{"compound": "IrO2", "space_group": "P42/mnm", "system": "Be migration by the vacancy mechanism, on Ir's site, paired with a vacancy of Ir", "method": "PBEsol on r2SCAN geometries", "remark": "not checked against measurements; a structure wasn't relaxed in its final electronic state", "solute-vacancy binding energy (positive if they attract) [eV]": -0.01}
{"compound": "AlIr", "space_group": "Pm-3m", "system": "Pt diffusion by exchange with a vacancy, on Ir's site, paired with a vacancy of Ir", "method": "RPBE on r2SCAN geometries", "remark": "not checked against measurements", "solute-vacancy binding energy (positive if they attract) [eV]": 0.14}
{"compound": "molybdenum monocarbide", "space_group": "P-6m2", "system": "Au diffusion by exchange with a vacancy, on C's site, paired with a vacancy of C", "method": "PBEsol on r2SCAN geometries", "remark": "not checked against measurements; the host rearranges differently round the pair and the lone vacancy", "solute-vacancy binding energy (positive if they attract) [eV]": 0.83}
{"compound": "zirconium diboride", "space_group": "P6/mmm", "system": "Ag diffusion by exchange with a vacancy, on Zr's site, paired with a vacancy of Zr", "method": "PBEsol on r2SCAN geometries", "remark": "not checked against measurements; may not be converged with the cell's size", "solute-vacancy binding energy (positive if they attract) [eV]": 0.06}
{"compound": "titanium monosilicide", "space_group": "Pnma", "system": "Sb diffusion by exchange with a vacancy, on Si's site, paired with a vacancy of Si, axes b < c < a", "method": "optB86b-vdW on r2SCAN geometries", "remark": "not checked against measurements", "solute-vacancy binding energy (positive if they attract) [eV]": 1.02}
{"compound": "RhSi", "space_group": "Pnma", "system": "Zn migration by the vacancy mechanism, on Si's site, paired with a vacancy of Si, axes b < a < c", "method": "PBEsol on r2SCAN geometries", "remark": "not checked against measurements", "solute-vacancy binding energy (positive if they attract) [eV]": 0.08}
{"compound": "zirconium nitride", "space_group": "Fm-3m", "system": "Cd diffusion by exchange with a vacancy, on Zr's site, paired with a vacancy of Zr", "method": "optB86b-vdW on r2SCAN geometries", "remark": "not checked against measurements", "solute-vacancy binding energy (positive if they attract) [eV]": 0.05}
{"compound": "RuTi", "space_group": "Pm-3m", "system": "Ca migration by the vacancy mechanism, on Ti's site, paired with a vacancy of Ti", "method": "RPBE on r2SCAN geometries", "remark": "not checked against measurements; may not be converged with the cell's size", "solute-vacancy binding energy (positive if they attract) [eV]": -0.02}